Computed values

[r2SCAN+rVV10//rev-vdW-DF2] SiH₂Cl₂ adsorbed on the Co/Si-terminated (100) surface of CoSi precovered with 0.6 iPr-dad per nm², 1.56 nm² cell, iPr-dad: 1,4-diisopropyl-1,4-diazabutadiene (remark: the same calculation in rev-vdW-DF2 missed its lab check on clean surfaces; the energy of spin polarization is rev-vdW-DF2's; an adsorbed state may be short-lived; the slab's lower magnetic state isn't used): adsorption energy (negative values indicate binding) = -2.12 eV
[r2SCAN+rVV10//rev-vdW-DF2] Al(CH3)3 adsorbed on Al/Ni-terminated NiAl(110) precovered with 1.2 dmap per nm², 1.64 nm² cell, dmap: 1-dimethylamino-2-propoxide (remark: the same calculation in rev-vdW-DF2 missed its lab check on clean surfaces; the layer rearranges into a lower form than its reference; the search may have missed a lower arrangement of the layer): adsorption energy (negative values indicate binding) = -1.12 eV